Computed values

Compound; Symmetry; Functional; Remark; ΔE vs. P2/m order [meV per atom]
TaNbO5; P21/m, No. 11; DFT-PBE; doubtful: it includes the strain energy of another functional's geometry; 1.239